Calculated properties

formula; space group; method; enthalpy of formation [eV per atom]
YLu5WO12; P1; PBEsol; -3.38